Calculated properties

When O2Si (#14) (-0.75% (100) biaxial strain) is calculated with HSE06, the conduction-band effective mass is 0.56 m0. When O2Si (amorphous) is measured, the electron mass is 0.5 m_e (film, tunnelling effective mass, thermally grown thin oxide, Fowler-Nordheim tunnelling).
We ran vdW-DF-C09 on B1 FRb (uniaxial strain ε = +2% along [001]) and found that its conduction-band effective mass is 0.46 m0.
We ran PBEsol on BaSrTi2Sn4O12 (I4mm) (remark: doubtful) and found that its conduction-band effective mass is 0.73 m0.
When MgMoO4 (#15) is calculated with HSE06, the conduction-band effective mass is 2.32 m0.
We ran r²SCAN+rVV10 on InGaS3 (Cmc21) (+1.2% biaxial strain in the (010) plane) and found that its conduction-band effective mass is 0.23 m0.
We ran WC on F8TlV (#38) (uniaxial strain ε = +1% along [001]) and found that its conduction-band effective mass is 0.49 m0.
We ran mTASK on AlLaO6P2 (#166) (at a pressure of 5 GPa) (remark: doubtful) and found that its conduction-band effective mass is 7.30 m0.
We ran PBEsol on Ca2O4Ti (#91) and found that its conduction-band effective mass is 1.31 m0.
When chalcopyrite ZnSiP2 (I-42d) (+1.6% biaxial strain in the (001) plane) is calculated with PBEsol, the conduction-band effective mass is 0.36 m0. When unstrained ZnSiP2 (I-42d) is measured, the electron mass is 0.4 m_e (single crystal).
When La2MoN6W (#146) (in the unit cell of Lu2MoWN6) is calculated with r2SCAN, the conduction-band effective mass is 0.65 m0.
When BeZnHgSe3 (Cm) is calculated with r2SCAN, the conduction-band effective mass is 0.13 m0.
When Ba2MgS3 (#164) is calculated with r2SCAN, the conduction-band effective mass is 0.46 m0.